MgCl2 on MgPSe3; r²SCAN+rVV10; adhesion energy: 9.82 meV Å⁻²; interfacial distance: 3.50 Å; interface dipole (ID): -0.0702 eV
hexagonal CdS (10-10)/tetragonal LaCuOS (001); r²SCAN+rVV10; work of interfacial separation: 0.927 J m-2; shortest interatomic distance across the interface: 2.45 Å; dipole-induced potential shift at the interface: 0.364 eV
tetragonal BaSrTi2O6 (100) [perovskite (110)]/cubic BaSnO3 (110) heterostructure, fit 2; r²SCAN+rVV10 with HSE06 band edges; valence band offset Ev(BaSrTi2O6) − Ev(BaSnO3): 0.430 eV; conduction band offset Ec(BaSrTi2O6) − Ec(BaSnO3): 1.15 eV
tetragonal Hf3Ge2 (110)/monoclinic ScAl3N4 (010) [wurtzite (11-20)]; r²SCAN+rVV10; shortest interatomic distance across the interface: 1.98 Å; dipole-induced potential shift at the interface: 1.44 eV
cubic DyH2 (111)/cubic Nb3Ge (111); r²SCAN+rVV10; work of interfacial separation: 2.49 J m-2; shortest interatomic distance across the interface: 1.99 Å; contact potential difference (CPD): -0.991 eV
MgS/Ge (substrate: GaAs(110)); HSE06 + spin-orbit coupling (remark: this method failed a lab check: barrier for electrons); conduction band offset Ec(Ge) − Ec(MgS): -0.507 eV
F-43m ScNiBi(110) on F-43m InP(110); r²SCAN+rVV10; work of interfacial separation: 2.00 J m-2; shortest interatomic distance across the interface: 2.22 Å; dipole-induced potential shift at the interface: -0.114 eV
PbTi0.25Hf0.75O3/KNbO3 (substrate: PbTi0.25Hf0.75O3(001)); a dielectric-dependent hybrid + spin-orbit coupling; valence band offset Ev(PbHf0.75Ti0.25O3) − Ev(KNbO3): 0.694 eV; calculated Eg(PbHf0.75Ti0.25O3): 3.37 eV; calculated Eg(KNbO3): 2.76 eV
Ag2SiTe3 (Imm2); r²SCAN+rVV10; atomic volume: 29.9 Å3/atom
Fm-3m Cu(110) on Fm-3m K2Se(110), fit 3; r²SCAN+rVV10 (remark: this method failed a lab check: work of separation); work of interfacial separation: 0.846 J m-2
tetragonal ScVO4 (100)/hexagonal MoTe2 (0001) heterostructure; r²SCAN+rVV10 with HSE06 band edges; valence band offset Ev(ScVO4) − Ev(MoTe2): -3.44 eV; conduction band offset Ec(ScVO4) − Ec(MoTe2): -0.511 eV
hexagonal GaN (10-10) contacted by α-Ti3AlC2 (0001); r²SCAN+rVV10 with HSE06 band edges (remark: this method failed a lab check: a barrier's change between two metals on one substrate); Schottky barrier height for electrons: 0.774 eV; Schottky barrier height for holes: 2.43 eV
tetragonal TiAl (101)/hexagonal MoS2 (0001); r²SCAN+rVV10; shortest interatomic distance across the interface: 2.42 Å; dipole-induced potential shift at the interface: -0.466 eV
Pd(111) on LaAlO3(10−10) (rhombohedral perovskite structure); r²SCAN+rVV10 (remark: this method failed a lab check: a work of adhesion's change between two substrates); work of separation (WoS): 1.14 J m-2; metal–substrate work of adhesion Wa (not exceeding 2σ_metal): 1.14 J m-2; contact angle: 113 deg
Pbcn MgNb2O6(010) on I41/a ZrGeO4(001); r²SCAN+rVV10; work of interfacial separation: 2.18 J m-2; shortest interatomic distance across the interface: 2.21 Å; dipole-induced potential shift at the interface: -0.124 eV
CoSi2/InAlAs2 (001) Schottky junction; r²SCAN with HSE06 band edges (remark: this method failed a lab check: a barrier's change between two contacts on one III–V crystal; this method failed a lab check: a barrier's change between two nitrides or other such compounds on Si or Ge); Schottky barrier height for electrons: 0.563 eV; Schottky barrier height for holes: 0.797 eV
P6/mmm YSi2(10-10) on P63/mmc MoSe2(0001); r²SCAN+rVV10 with HSE06 band edges (remark: this method failed a lab check: a barrier's change between two metals on one substrate); Schottky barrier height for electrons: 0.494 eV; Schottky barrier height for holes: 0.908 eV
ThCo2As2 (P4/nmm); r2SCAN meta-GGA; crystal density: 10.23 g/cm³; formation energy ΔEcp relative to the most competing phases: 9 meV per atom; cohesive energy per atom: 5.00 eV/atom; D(EF): 0.32 per eV per atom
P-3m1 Sc2C(01-11) on R3m Ga3PO7(11-20); r²SCAN+rVV10 with HSE06 band edges (remark: this method failed a lab check: a barrier's change between two metals on one substrate); Schottky barrier height for electrons: 0.306 eV; Schottky barrier height for holes: 5.16 eV
Mo (110) on top of Ta-ended tungsten carbide-type TaN (10−11); r²SCAN+rVV10; work of separation (WoS): 4.51 J m-2; metal–substrate work of adhesion Wa (not exceeding 2σ_metal): 4.51 J m-2; contact angle: 70.2 deg; film–substrate separation: 2.36 Å
Ruddlesden-Popper Ca3Ti2O7 (100) contacted by CsCl-type ThTe (100); r²SCAN+rVV10 with HSE06 band edges (remark: this method failed a lab check: a barrier's change between two metals on one substrate); Schottky barrier height for electrons: 0.0999 eV; Schottky barrier height for holes: 3.93 eV
tetragonal Hf2Si (001)/cubic AlP (110); r²SCAN+rVV10; shortest interatomic distance across the interface: 2.52 Å; dipole-induced potential shift at the interface: -0.518 eV
TlIn3Se4 (I422); r2SCAN meta-GGA; rigidity modulus: 14 GPa; tensile modulus: 36 GPa
bcc Li (100)/hexagonal TaSi2 (0001); r²SCAN+rVV10; work of interfacial separation: 1.87 J m-2; shortest interatomic distance across the interface: 2.35 Å; contact potential difference (CPD): -1.20 eV
cubic GeTe (100)/orthorhombic Na3AgO2 (110) heterostructure; r²SCAN+rVV10 with HSE06 band edges; valence band offset Ev(GeTe) − Ev(Na3AgO2): 1.46 eV; conduction band offset Ec(GeTe) − Ec(Na3AgO2): -0.552 eV
pyrochlore La2Zr2O7 (110)/orthorhombic YF3 (010) heterostructure; r²SCAN+rVV10 with HSE06 band edges; valence band offset Ev(La2Zr2O7) − Ev(YF3): 3.13 eV; conduction band offset Ec(La2Zr2O7) − Ec(YF3): -1.63 eV
I4/mcm CuAl2(101) on Fm-3m RbF(100); r²SCAN+rVV10 with HSE06 band edges (remark: this method failed a lab check: a barrier's change between two metals on one substrate); Schottky barrier height for electrons: 1.40 eV; Schottky barrier height for holes: 6.34 eV
hexagonal Ti (0001)/body-centered tetragonal In (101); r²SCAN+rVV10; work of interfacial separation: 2.63 J m-2; shortest interatomic distance across the interface: 2.69 Å; contact potential difference (CPD): 0.670 eV
SrAs2O6 (P-31m), (11-22) surface; r²SCAN+rVV10; depth of the valence band maximum below the vacuum level in semilocal DFT: 7.42 eV; EA (semi-local DFT): 2.99 eV
KSb0.5Nb0.5O3/KTaO3 (substrate: CaZrO3(001)); a dielectric-dependent hybrid + spin-orbit coupling (remark: this method failed a lab check: barrier for electrons); conduction band offset Ec(KTaO3) − Ec(KNb0.5Sb0.5O3): -0.419 eV
P42/mnm TaO2(110) on Im-3m W(110); r²SCAN+rVV10; work of interfacial separation: 2.97 J m-2; shortest interatomic distance across the interface: 2.00 Å; contact potential difference (CPD): -1.12 eV
LaW on top of HfO2; r2SCAN meta-GGA (remark: a learned potential made the glass; this method failed a lab check: effective work function on HfO₂); effective workfunction Φ_eff: 3.35 eV